First-principles data

1. nickel cluster (n = 3) on a bare InP(110) substrate, most stable isomer identified, with any surface reaction: r2SCAN+rVV10 (remark: this method missed its lab check; an atom lies within the surface; it reacts with the surface, and a lower structure may well be missing) average adatom–adatom binding energy per atom of the cluster, isolated-adatom reference (positive = attractive) 0.52 eV